SiO2 on (1-100) GaN, Si atom (bonded to 4 O at 1.59 to 1.85 Å; 2.7 Å from the defect's centre; 5.6 Å into the amorphous SiO2 from the interface) at an O vacancy (charge +2; 5.5 Å into the amorphous SiO2 from the interface) in a stack by r2SCAN ΔSCF on HSE06 geometries (remark: atoms' shifts narrowly missed their lab check; one small model of the interface; the frozen core made Si's shifts 12% too large in test molecules) -> core-level Si 2p binding-energy shift (relative to the mean line inside the amorphous SiO2 without the defect) 2.56 eV
Si3N4 with an overlayer of SiO2, Si atom (bonded to 3 O at 1.65 to 1.68 Å and 1 Si at 2.38 Å; 1.3 Å from the defect's centre; 1.5 Å into the amorphous SiO2 from the interface) at an O vacancy (charge -1; spin moment 1 μB; 0.4 Å into the amorphous SiO2 from the interface) in a stack by PBEsol ΔSCF on HSE06 geometries (remark: atoms' shifts narrowly missed their lab check; one small model of the interface; the mean of any spin-split line; the carrier is trapped on other atoms nearby; the frozen core made Si's shifts 12% too large in test molecules) -> core-level Si 2p binding-energy shift (relative to the same atom without the defect) -1.46 eV
slab of GaN with Si3N4-covered polar faces, Si atom (bonded to 2 N at 1.76 to 1.77 Å and 2 Si at 2.41 to 2.48 Å; 1.8 Å from the defect's centre; 4.5 Å into the amorphous Si3N4 from the interface at the Ga face (0001) of GaN) at an N vacancy (charge -1; 5.1 Å into the amorphous Si3N4 from the interface at the Ga face (0001) of GaN) in a stack by HSE06 ΔSCF (remark: atoms' shifts narrowly missed their lab check; one small model of the interface; includes a wider rearrangement of the stack; atoms move off their sites; a lower structure may be missing; the frozen core made Si's shifts 12% too large in test molecules) -> core-level Si 2p binding-energy shift (relative to the mean line inside the amorphous Si3N4 without the defect) -1.87 eV
Si4O5N2-on-silicon system with (001) substrate orientation, Si atom (bonded to 1 O at 1.64 Å and 3 Si at 2.36 to 2.48 Å; 2.5 Å from the defect's centre; 1.1 Å into the Si from the interface) at a regular Si-Si bond with added F (charge -1; 1.0 Å into the Si from the interface) in a stack by r2SCAN ΔSCF on HSE06 geometries (remark: atoms' shifts narrowly missed their lab check; one small model of the interface; atoms move off their sites; a bond of the stack has broken; the frozen core made Si's shifts 12% too large in test molecules) -> core-level Si 2p binding-energy shift (relative to the same atom without the defect) -0.53 eV